{"formula": "bare Cu(111) versus amorphous Si3N4 with 4.3 F and 4.3 NH per nm²", "case": "initial uptake of methoxo(methyl)bis(methylcyclopentadienyl)hafnium with no inhibitor, precursor at 10 Pa", "xc": "transition-state theory on r2SCAN+rVV10 (no better than guessing on published processes)", "remark": "this method missed its lab check on sticking probabilities; first steps on ideal surfaces, not a film's selectivity; one patch of a glass that a learned potential made; the limits are for a further step that takes 1 s or no time; the slab has a lower form; this approach missed its lab check on selectivity; uptake on Cu(111) may be too high", "lower limit of log10 of the uptake rate on Cu(111) over that on fluorinated Si3N4 (150 °C)": 5.0, "lower limit of log10 of the uptake rate on Cu(111) over that on fluorinated Si3N4 (250 °C)": 3.8, "lower limit of log10 of the uptake rate on Cu(111) over that on fluorinated Si3N4 (350 °C)": 3.3, "upper limit of log10 of the uptake rate on Cu(111) over that on fluorinated Si3N4 (150 °C)": 10.2, "upper limit of log10 of the uptake rate on Cu(111) over that on fluorinated Si3N4 (250 °C)": 8.9, "upper limit of log10 of the uptake rate on Cu(111) over that on fluorinated Si3N4 (350 °C)": 7.6}